Task: estimate the r2SCAN+rVV10 result for a single Ru adatom on Ta(100).
Answer: distance to the nearest Ta atom (at the easiest hop's saddle) 2.33 Å, height above the clean surface's outermost atom (at the easiest hop's saddle) 0.93 Å, Bader charge (at the easiest hop's saddle) -1.16 e and magnitude of its Hirshfeld spin moment (at the easiest hop's saddle) 0.34 μB